Simulation summary

HSE06 ΔSCF on r2SCAN geometries predicts that an O atom (of a hydroxyl; neighbours Zn at 1.93 Å (which has 4 O), Zn at 1.98 Å (5 O); H at 0.973 Å; 0.97 Å from the defect) at interstitial H (charge -1; as a hydroxyl; nearest metals Zn at 2.4 Å, Zn at 2.6 Å, In at 2.8 Å, Zn at 3.2 Å and In at 3.3 Å) in underdense amorphous InGaZnO4 of density 5.53 g/cm³ (remark: a learned potential made the glass; metals trap two of the electrons, and in HSE06 such forms are almost never as stable as charge +1; without the cell's charged background, about 0.2 eV higher per unit of positive charge) has an O 1s chemical shift in binding energy, referenced to the average of all O sites in the defect-free film of 0.59 eV.